DFT results

compound & symmetry & system & theory & remark & lowest zone-center optical phonon frequency (negative if imaginary) [cm^-1] \\
\hline
MgCd2WN4 & I-42m & - & PET-MAD-S 1.6 (machine-learned potential) & - & 114.6 \\
tetragonal Cu$_3$FeTi$_4$ & P4/mmm & - & EAM (force field) & - & 96.57 \\
tetragonal AgTa$_4$ & I4/m & - & DFT (PBEsol) & - & 102.6 \\
Rh4Cu2In2BC & I4/mmm & - & DFT (PBEsol) & - & 15.20 \\
cubic AlFeRuCu & F$\bar{4}$3m & - & DFT (PBEsol) & - & 194.3 \\
hexagonal LiICl$_2$ & P6$_3$/mmc & - & MACE-MPA-0 (machine-learned potential) & - & 30.22 \\
tetragonal PbAg$_4$Au$_4$ & I4/mmm & - & MACE-MPA-0 (machine-learned potential) & - & 43.56 \\
tetragonal Ni$_3$RuV$_2$ & P4/mmm & - & PET-OMat-S (machine-learned potential) & - & 97.95 \\
rhombohedral Sn$_4$Sc$_8$TeSe$_3$ & R$\bar{3}$m & - & PET-OMat-S (machine-learned potential) & - & 46.16 \\
cubic Mn$_2$WNb & Fm$\bar{3}$m & - & MACE-MPA-0 (machine-learned potential) & - & 174.3 \\
rhombohedral AlGa$_6$N$_3$As$_4$ & R3m & - & PET-OMat-S (machine-learned potential) & - & 36.45 \\
monoclinic In$_3$B$_2$Sb$_5$ & C2/m & - & PET-MAD-S 1.6 (machine-learned potential) & - & -47.90 \\
rhombohedral Au$_4$CaP$_2$ & R$\bar{3}$m & - & PET-MAD-S 1.6 (machine-learned potential) & - & -53.70 \\
BaSrGe2Se4 & P2/m & - & DFT (PBEsol) & - & -44.77 \\
Nb2Au & I4/mcm & - & SevenNet-l3i5 (machine-learned potential) & - & -77.99 \\
rhombohedral NiPd$_2$Co$_5$ & R3m & - & PET-OMat-S (machine-learned potential) & - & 50.21 \\
orthorhombic Pb$_2$CaSrS$_4$ & Imma & - & MACE-MPA-0 (machine-learned potential) & - & 33.21 \\
triclinic C$_5$H$_9$NO$_3$S & P1 & pressurized to 4.5 GPa & HSE06+D3(BJ) & - & 97.08 \\
WPd6Ga & P4/mmm & - & MACE-MPA-0 (machine-learned potential) & - & 94.46 \\
PoSe2 & C2/m & - & optB88-vdW & - & 28.34 \\
ludlockite Fe$_4$PbAs$_{10}$O$_{22}$ & - & (001) in-plane biaxial strain of +1%, no out-of-plane cell relaxation & rVV10 & not the ground state & 35.85 \\
cubic Sn$_4$Pt$_5$Ag$_3$Zr$_4$ & P$\bar{4}$3m & - & DFT (PBEsol) & - & -55.09 \\
tetragonal CClN & I4mm & - & PET-MAD-S 1.6+D3(BJ) (machine-learned potential) & - & 119.2 \\
orthorhombic Al$_4$CoRhPt$_2$ & Cmmm & - & SevenNet-l3i5 (machine-learned potential) & - & 61.67 \\